Computed values

* Y4MgZnS8 in F-43m, No. 216: PET-OMat-S+D3(BJ) (machine-learned potential) modulus of rigidity (Hill average) 25.04 GPa, polycrystalline Young's modulus (Hill) 66.89 GPa, ω_max(Γ) of the simulation cell 339.4 cm^-1, ΔH_mix relative to Y2ZnS4 (Fd-3m) and Y2MgS4 (Fd-3m) 1.361 meV/atom, ν_VRH 0.336, vL (polycrystal) 5.357 km/s
* In2TeSe in P4/mmm: MACE-MPA-0 (machine-learned potential) modulus of rigidity (Hill average) 15.70 GPa, polycrystalline Young's modulus (Hill) 41.66 GPa, ΔH_mix relative to InTe (Fm-3m) and InSe (Fm-3m) 21.90 meV/atom, ν_VRH 0.327, vL (polycrystal) 3.122 km/s, transverse elastic wave velocity in the polycrystal 1.583 km/s
* MgPbSSe in R3m, No. 160: DFT (LDA) modulus of rigidity (Hill average) 35.51 GPa, polycrystalline Young's modulus (Hill) 90.40 GPa, c11 106.4 GPa, c12 40.41 GPa
* Ta6C2N in P312, No. 149: PET-MAD-S 1.6 (machine-learned potential) modulus of rigidity (Hill average) 130.5 GPa, polycrystalline Young's modulus (Hill) 335.4 GPa, ω_max(Γ) of the simulation cell 670.6 cm^-1, ΔH_mix relative to Ta2N (P-31m) and Ta2C (P-31m) -7.852 meV/atom, ν_VRH 0.285, vL (polycrystal) 5.335 km/s
* GaAl2B3As6 in Cm: PET-OMat-S (machine-learned potential) modulus of rigidity (Hill average) 60.89 GPa, polycrystalline Young's modulus (Hill) 148.2 GPa, ω_max(Γ) of the simulation cell 605.3 cm^-1, ΔH_mix relative to GaAl5As6 (Cm) and GaB5As6 (Cm) 96.82 meV/atom
* HfNbCN in P3m1, No. 156: SevenNet-l3i5 (machine-learned potential) modulus of rigidity (Hill average) 133.8 GPa, polycrystalline Young's modulus (Hill) 348.6 GPa, c11 470.8 GPa, c12 206.2 GPa, c13 195.8 GPa, c33 521.7 GPa
* β-AlH3: PBE+D3 modulus of rigidity (Hill average) 33.08 GPa, polycrystalline Young's modulus (Hill) 74.89 GPa, c11 70.85 GPa, c12 15.45 GPa, c44 37.25 GPa
* MnCoF4 in Cmmm, No. 65: DFT-PBEsol (remark: not the ground state) modulus of rigidity (Hill average) 29.79 GPa, polycrystalline Young's modulus (Hill) 81.43 GPa, highest spin moment of any atom 4.161 μ_B
* Cd2HgS3 in P3m1, No. 156: DFT-PBEsol modulus of rigidity (Hill average) 17.05 GPa, polycrystalline Young's modulus (Hill) 46.80 GPa, c11 90.10 GPa, c12 49.75 GPa, c13 43.92 GPa, c33 94.84 GPa
* Sn2GeSi5 in Amm2: PET-OMat-S (machine-learned potential) modulus of rigidity (Hill average) 41.65 GPa, polycrystalline Young's modulus (Hill) 103.1 GPa, ω_max(Γ) of the simulation cell 453.2 cm^-1, ΔH_mix relative to Ge3Si5 (Amm2) and Sn3Si5 (Amm2) -15.59 meV/atom, ν_VRH 0.238, empirical Vickers hardness estimate 6.289 GPa
* HfTiV2O8 in Pm, No. 6: SevenNet-l3i5 (machine-learned potential) modulus of rigidity (Hill average) 22.82 GPa, polycrystalline Young's modulus (Hill) 63.58 GPa, ω_max(Γ) of the simulation cell 887.5 cm^-1, ΔH_mix relative to TiVO4 (P21/m) and HfVO4 (P21/m) 5.985 meV/atom
* beta-MgCl2 in P-3m1, No. 164: PBEsol+D3(BJ) modulus of rigidity (Hill average) 15.33 GPa, polycrystalline Young's modulus (Hill) 38.49 GPa, c11 77.35 GPa, c12 19.90 GPa, c13 9.73 GPa, c33 30.15 GPa
* bcc Ta: PET-MAD-S 1.6 (machine-learned potential) modulus of rigidity (Hill average) 35.75 GPa, polycrystalline Young's modulus (Hill) 98.62 GPa, c11 166.5 GPa, c12 121.1 GPa, c44 48.48 GPa [experiment: shear modulus 68.9 GPa (293 K, isotropic aggregate), Young's modulus 186 GPa (bulk), C11 260.23 GPa (cubic, single crystal, 298 K), C12 161.1 GPa (bcc, single crystal, 300 K), C44 82.5 GPa (single crystal, 293 K, adiabatic)]
* PdPtS2 in P2/m, No. 10: DFT-PBE (remark: doubtful) modulus of rigidity (Hill average) 26.68 GPa, polycrystalline Young's modulus (Hill) 74.27 GPa, ν_VRH 0.392, vL (polycrystal) 4.354 km/s, transverse elastic wave velocity in the polycrystal 1.836 km/s, Debye temperature from elastic constants 230.9 K
* CeAgCuGe2 in I-4m2, No. 119: MACE-MPA-0 (machine-learned potential) modulus of rigidity (Hill average) 42.03 GPa, polycrystalline Young's modulus (Hill) 108.4 GPa, c11 141.5 GPa, c12 48.35 GPa, c13 65.13 GPa, c33 134.6 GPa
* VNiSi in F-43m, No. 216: MACE-MPA-0 (machine-learned potential) modulus of rigidity (Hill average) 61.03 GPa, polycrystalline Young's modulus (Hill) 163.3 GPa, c11 228.8 GPa, c12 136.9 GPa, c44 73.83 GPa
* Nb8C5N in Cmmm, No. 65: PET-OMAD-S (machine-learned potential) modulus of rigidity (Hill average) 134.5 GPa, polycrystalline Young's modulus (Hill) 341.2 GPa, ω_max(Γ) of the simulation cell 741.0 cm^-1, ΔH_mix relative to Nb4N3 (I4/mmm) and Nb4C3 (I4/mmm) 1.335 meV/atom, ν_VRH 0.269, vL (polycrystal) 7.321 km/s
* Hf2S2SeTe in P3m1, No. 156: rVV10 modulus of rigidity (Hill average) 21.42 GPa, polycrystalline Young's modulus (Hill) 53.28 GPa, c11 105.6 GPa, c12 22.00 GPa, c13 11.96 GPa, c33 41.82 GPa
* ZnCdIn4O8 in F-43m, No. 216: DFT-PBEsol modulus of rigidity (Hill average) 50.54 GPa, polycrystalline Young's modulus (Hill) 135.8 GPa, ω_max(Γ) of the simulation cell 615.1 cm^-1, ΔH_mix relative to CdIn2O4 (Fd-3m) and ZnIn2O4 (Fd-3m) 10.52 meV/atom, ν_VRH 0.343, vL (polycrystal) 5.584 km/s
* Al4PSb3 in Amm2: PET-OMAD-S (machine-learned potential) modulus of rigidity (Hill average) 28.59 GPa, polycrystalline Young's modulus (Hill) 73.47 GPa, ν_VRH 0.285, empirical Vickers hardness estimate 4.317 GPa, vL (polycrystal) 4.925 km/s, transverse elastic wave velocity in the polycrystal 2.701 km/s
* ordered Al0.5In0.5N in P-4m2, No. 115: AM05 modulus of rigidity (Hill average) 79.20 GPa, polycrystalline Young's modulus (Hill) 204.8 GPa, ΔH_mix relative to AlN (F-43m) and InN (F-43m) 55.03 meV/atom, ν_VRH 0.293, vL (polycrystal) 6.997 km/s, transverse elastic wave velocity in the polycrystal 3.788 km/s
* Ti2N2O in Cmc21, No. 36: DFT-PBE modulus of rigidity (Hill average) 29.42 GPa, polycrystalline Young's modulus (Hill) 80.46 GPa, ν_VRH 0.368, vL (polycrystal) 7.109 km/s, transverse elastic wave velocity in the polycrystal 3.253 km/s
* Ba2FeTaO6 in P4/mmm, No. 123: SevenNet-l3i5 (machine-learned potential) modulus of rigidity (Hill average) 87.60 GPa, polycrystalline Young's modulus (Hill) 218.5 GPa, c11 287.8 GPa, c12 97.44 GPa, c13 89.15 GPa, c33 194.1 GPa
* Be6ZnCdO8 in Imm2, No. 44: MACE-MPA-0+D3(BJ) (machine-learned potential) modulus of rigidity (Hill average) 53.87 GPa, polycrystalline Young's modulus (Hill) 144.2 GPa, ω_max(Γ) of the simulation cell 932.3 cm^-1, ΔH_mix relative to Be3ZnO4 (Amm2) and Be3CdO4 (Amm2) 18.67 meV/atom
* ScCdInO4 in R3m: SevenNet-l3i5+D3(BJ) (machine-learned potential) modulus of rigidity (Hill average) 35.41 GPa, polycrystalline Young's modulus (Hill) 97.84 GPa, c11 198.3 GPa, c12 127.0 GPa, c13 91.73 GPa, c33 221.6 GPa
* Li6Sb2SeS5 in P1, No. 1: PET-OMat-S (machine-learned potential) modulus of rigidity (Hill average) 17.95 GPa, polycrystalline Young's modulus (Hill) 41.24 GPa, ω_max(Γ) of the simulation cell 364.8 cm^-1, ΔH_mix relative to Li3SbS3 (R-3) and Li3SbSe3 (R-3) 2.190 meV/atom, ν_VRH 0.149, vL (polycrystal) 3.852 km/s
* Na12Zn2SeS7 in P3m1, No. 156: PET-OMat-S (machine-learned potential) modulus of rigidity (Hill average) 13.43 GPa, polycrystalline Young's modulus (Hill) 35.05 GPa, ω_max(Γ) of the simulation cell 289.0 cm^-1, ΔH_mix relative to Na6ZnSe4 (P63mc) and Na6ZnS4 (P63mc) 1.958 meV/atom, ν_VRH 0.304, vL (polycrystal) 4.462 km/s
* CoIr2Al3 in P-3m1, No. 164: DFT-PBEsol modulus of rigidity (Hill average) 104.8 GPa, polycrystalline Young's modulus (Hill) 272.6 GPa, ω_max(Γ) of the simulation cell 363.8 cm^-1, ħω_p (directional average) 4.279 eV, bare in-plane plasma frequency ωp,ab 4.283 eV, ħω_p,c 4.272 eV
* Hf2TaNb2CN4 in Cm: PET-OMat-S (machine-learned potential) modulus of rigidity (Hill average) 120.2 GPa, polycrystalline Young's modulus (Hill) 313.0 GPa, ω_max(Γ) of the simulation cell 636.7 cm^-1, ν_VRH 0.302, vL (polycrystal) 6.070 km/s, transverse elastic wave velocity in the polycrystal 3.235 km/s
* Te3Se in Im-3m, No. 229: SevenNet-l3i5 (machine-learned potential) modulus of rigidity (Hill average) 8.69 GPa, polycrystalline Young's modulus (Hill) 24.82 GPa, ΔE_mix vs. Pm-3m Te and Pm-3m Se -11.96 meV/atom
* In4Al2Se3S3 in Cm: PET-OMat-S+D3(BJ) (machine-learned potential) modulus of rigidity (Hill average) 16.53 GPa, polycrystalline Young's modulus (Hill) 41.82 GPa, ω_max(Γ) of the simulation cell 383.4 cm^-1, ν_VRH 0.265
* InAlGa2Sb4 in Pmm2, No. 25: DFT-PBE (remark: doubtful) modulus of rigidity (Hill average) 23.89 GPa, polycrystalline Young's modulus (Hill) 60.55 GPa, ν_VRH 0.268, empirical Vickers hardness estimate 3.607 GPa, vL (polycrystal) 3.864 km/s, transverse elastic wave velocity in the polycrystal 2.177 km/s